formula & symmetry & functional & result \\
\hline
CaMgCd2Cl8 (calcium magnesium cadmium chloride) & P2/m, #10 & PBE+D3(BJ) & average electron effective mass 0.46 m_e \\
silver indium molybdate & I-4, #82 & MACE-MPA-0 (machine-learned potential) & volume 13.0 A^3/atom \\